| formula | space group | system | theory | remark | mean electron mass [electron masses] |
|---|---|---|---|---|---|
| NbAlO4 | I-4m2 | - | r2SCAN | doubtful | 0.57 |
| CdZnGeO4 | Pmma | - | PBEsol | - | 0.17 |
| In6Se5S | Cm | sheet, 1-layer | vdW-DF-cx | - | 0.19 |
| HfSSe | P2/m | sheet, 2 layers | optB88-vdW | - | 0.33 |
| PbPTe3 | R-3 | - | rev-vdW-DF2 | doubtful | 0.40 |
| In2SeS | R3m | - | PBE+D3(BJ) | - | 0.11 |
| 3R-MoSe2 | R3m | sheet, 2 layers | PBE+D3(BJ) | - | 0.69 |
| Al2AsSb | Pmm2 | - | PBE | - | 0.15 |